First-principles data

| Formula | Space group | Case | Functional | Calculated bandgap [eV] | experimental value |
|---|---|---|---|---|---|
| Al3Cu2IrSc3 | P-62m | - | TPSS | 0.00 | - |
| MgZnO2 | C2/m | +3% biaxial strain in the (001) plane | HSE06 hybrid DFT | 3.54 | Mg0.5Zn0.5O (alloy): band gap 4.5 eV (film, metastable solid solution) |
| Cu2Se3Si | Cc | - | r2SCAN meta-GGA | 0.69 | - |
| CaSnZn | P6_3/mmc | - | r2SCAN meta-GGA | 0.00 | - |
| Al4SnGeTe2 | I-4 | +2.4% uniaxial strain along [110], other dimensions held | HSE06 hybrid DFT | 1.38 | - |
| MoO4Pt | P2/c | on the lattice of NiMoO4 | MS2 | 0.00 | - |
| Cd7SeTe7Zn | R3m | +2% biaxial strain in the (0001) plane | HSE06 hybrid DFT | 1.22 | - |
| Ag2BaMgO8V2 | P-3 | +1.6% uniaxial strain along [0001] | PBE0 | 5.06 | - |
| beta-MoB | Cmcm | +1% biaxial strain in the (100) plane | HSE06 hybrid DFT | 0.00 | unstrained MoB (β, Cmcm): band gap 0 eV (metallic, no gap) |
| BS | Fmm2 | on the lattice of BSe | CAM-B3LYP | 5.72 | BS (rhombohedral (r-BS), R-3m): optical gap 3.1 eV (powder, absorption onset at 400 nm, p-type, UV-vis absorption) |
| GeSSe3Sn | P3m1 | +2.4% biaxial strain in the (0001) plane | HSE12s | 0.72 | - |
| BiZr | P2_13 | - | HSE12 | 0.00 | - |
| InS | Fm-3m | at 1.5 GPa | DFT-LDA | 0.00 | InS (orthorhombic, Pnnm) at ambient pressure: band gap 1.9 eV |
| Mg2HfGeO6 | R3 | R3 order with 23% unlike pairs | rMS-RPBEl | 4.09 | - |
| H6N4NiO4 | C2/m | at 4 GPa | revPBE0 | 4.17 | - |
| Al5AsGaP5 | Pmm2 | - | HSE06 hybrid DFT | 2.11 | - |